Computed values

| Crystal | Space group | System | Theory | Result |
|---|---|---|---|---|
| orthorhombic MgGeN2 | Pna21 | temperature: 300 | Boltzmann equation in r2SCAN+rVV10 | average κ_lat (r2SCAN+vdW, 300 K) 66.6 W/(m K); lowest principal lattice thermal conductivity at 300 K from the phonon Boltzmann equation with r2SCAN force constants 64.26 W/(m K); κL,max/κL,min at 300 K (r2SCAN, BTE) 1.11; mean fractional phonon linewidth at T = 300 K from r²SCAN Boltzmann transport calculations 0.4 %; ratio of coherence conductivity κc to total lattice thermal conductivity κL at 300 K (BTE with the r2SCAN functional) 0.0 % |
| triclinic Sr3OI3Cl | P-1, #2 | temperature: 300 | Boltzmann equation in r2SCAN+rVV10 | average κ_lat (r2SCAN+vdW, 300 K) 0.50 W/(m K); lowest principal lattice thermal conductivity at 300 K from the phonon Boltzmann equation with r2SCAN force constants 0.38 W/(m K); κL,max/κL,min at 300 K (r2SCAN, BTE) 1.56; mean fractional phonon linewidth at T = 300 K from r²SCAN Boltzmann transport calculations 5.3 %; ratio of coherence conductivity κc to total lattice thermal conductivity κL at 300 K (BTE with the r2SCAN functional) 33 % |
| orthorhombic Sr2OI2 | Ibam, #72 | temperature: 300 | Boltzmann equation in r2SCAN+rVV10 | average κ_lat (r2SCAN+vdW, 300 K) 0.98 W/(m K); lowest principal lattice thermal conductivity at 300 K from the phonon Boltzmann equation with r2SCAN force constants 0.60 W/(m K); κL,max/κL,min at 300 K (r2SCAN, BTE) 2.76; mean fractional phonon linewidth at T = 300 K from r²SCAN Boltzmann transport calculations 4.2 %; ratio of coherence conductivity κc to total lattice thermal conductivity κL at 300 K (BTE with the r2SCAN functional) 16 % |
| trigonal SrMg2Sb2 | P-3m1, #164 | - | Boltzmann equation in r2SCAN+rVV10 | average κ_lat (r2SCAN+vdW, 300 K) 8.11 W/(m K) |
| orthorhombic Ba2OBr2 | Ibam, #72 | temperature: 300 | Boltzmann equation in r2SCAN+rVV10 | average κ_lat (r2SCAN+vdW, 300 K) 1.16 W/(m K); lowest principal lattice thermal conductivity at 300 K from the phonon Boltzmann equation with r2SCAN force constants 0.74 W/(m K); κL,max/κL,min at 300 K (r2SCAN, BTE) 2.38; mean fractional phonon linewidth at T = 300 K from r²SCAN Boltzmann transport calculations 3.4 %; ratio of coherence conductivity κc to total lattice thermal conductivity κL at 300 K (BTE with the r2SCAN functional) 12 % |
| antiperovskite Sr3BiN | - | temperature: 300 | Boltzmann equation in r2SCAN+rVV10 | average κ_lat (r2SCAN+vdW, 300 K) 3.08 W/(m K); lowest principal lattice thermal conductivity at 300 K from the phonon Boltzmann equation with r2SCAN force constants 3.08 W/(m K); κL,max/κL,min at 300 K (r2SCAN, BTE) 1.00; mean fractional phonon linewidth at T = 300 K from r²SCAN Boltzmann transport calculations 3.0 %; ratio of coherence conductivity κc to total lattice thermal conductivity κL at 300 K (BTE with the r2SCAN functional) 7 % |
| triclinic Sr3OI3Br | P-1, #2 | temperature: 300 | Boltzmann equation in r2SCAN+rVV10 | average κ_lat (r2SCAN+vdW, 300 K) 0.52 W/(m K); lowest principal lattice thermal conductivity at 300 K from the phonon Boltzmann equation with r2SCAN force constants 0.41 W/(m K); κL,max/κL,min at 300 K (r2SCAN, BTE) 1.49; mean fractional phonon linewidth at T = 300 K from r²SCAN Boltzmann transport calculations 4.6 %; ratio of coherence conductivity κc to total lattice thermal conductivity κL at 300 K (BTE with the r2SCAN functional) 30 % |
| RbYTe2 | P63/mmc | - | Boltzmann equation in r2SCAN+rVV10 | average κ_lat (r2SCAN+vdW, 300 K) 2.72 W/(m K) |